Computed values

Q: What does HSE06 on r2SCAN geometries give for an O atom (bonded to 1 In, 2 Ga and 1 Zn; to 2 Ga and 1 Zn without the defect; 3.72 Å from the defect) at an O vacancy (charge +2; the missing O was bonded to 2 In, 1 Ga and 1 Zn; nearest metals Ga at 2.1 Å, In at 2.2 Å, In at 2.7 Å, Zn at 2.9 Å and Ga at 3.1 Å) in amorphous InGaZnO4 of low density (4.75 g/cm³) (remark: such values missed their lab check; a learned potential made the glass; includes a lasting rearrangement of the glass)?
A: The electric quadrupole coupling constant C_Q of the O-17 nucleus is -3.81 MHz.